Calculated properties

At the r2SCAN meta-GGA level, the asymmetric 46.8° grain boundary (1 -12 8)/(14 -3 2) (Σ19) in fcc Cu shows an excess volume per area, ΔV/A of 0.17 angstrom and a nearest-neighbor Cu-Cu distance (shortest) of 2.30 angstrom.